Formula	Symmetry	Method	Remark	Result
TlCuZrTe2S	Cmcm	r2SCAN+rVV10	-	absorption of a small sphere in water (400 to 700 nm) 10 μm²/μm³; absorption of a small sphere in water (700 to 1350 nm) 2.7 μm²/μm³
Rb2Na2TeS	P4mm	HSE06 hybrid DFT	-	theoretical least direct gap 2.88 eV; theoretical band gap with spin-orbit coupling 2.61 eV; theoretical least direct gap with spin-orbit coupling 2.63 eV
sodium bismuth cobalt fluoride (NaBiCo2F8)	Cmmm	r2SCAN+U	-	electron mass (along a) 22 m_e
HoSeF	Pnma	r2SCAN meta-GGA	-	electron mass (along b) 0.33 m_e; electron mass (along c) 1.8 m_e; electron mass (along a) 2.0 m_e
Ca-Pt-Ga compound Ca2Pt4Ga3	Cmce	r2SCAN meta-GGA	-	states at Fermi level with spin-orbit coupling 0.36 per eV per atom
Ba-Sr-Zn compound BaSr6Zn2	C2/m	r2SCAN meta-GGA	metallic, and in good metals electrons carry most of the heat	bulk over shear modulus 1.49; longitudinal sound speed 2.90 km/s; transverse sound speed 1.73 km/s; mean sound speed 1.91 km/s; Debye temperature 160 K; minimum lattice thermal conductivity 0.28 W/(m K)
Pr-Ga compound PrGa6	P4/nbm	r2SCAN meta-GGA	-	resistivity times mean free path along worst axis 68.5 ×10⁻¹⁶ Ω m²
Rb3Ca2NpS6	C2/m	r2SCAN+rVV10	-	site moments (Np) 2.39 μB